Simulation summary

ScBiAs2Se4Te2 (space group Cm) by HSE06+D3(BJ) (remark: doubtful: it includes the strain energy of another functional's geometry) -> energy of mixing from ScAs3Se4Te2 and ScBi3Se4Te2 in the Cm structure 0.515 meV/atom